{"formula": "ZrGeO4 (zirconium germanate)", "sg": "Cmmm, No. 65", "xc": "AM05", "hole mass (harmonic mean over directions) [m_e]": 1.733}
{"formula": "ordered TaSe0.75S1.25", "sg": "P3m1, No. 156", "xc": "r²SCAN+D3(BJ)", "formation energy [eV per atom]": -1.13}
{"formula": "L12 TaIr3", "sg": "Pm-3m, No. 221", "case": "P = 2 GPa", "xc": "DFT (r2SCAN)", "lowest optical phonon at the zone centre (negative if imaginary) [cm⁻¹]": 128.1}
{"formula": "W3Ru", "sg": "Immm, No. 71", "xc": "MS-PBEl", "volume [Å³ per atom]": 15.3}